Calculated properties

formula  space group  method  n_max − n_min  refractive index
TmBO3  R-3c  HSE06, of the electrons alone, at long wavelengths  0.076  1.752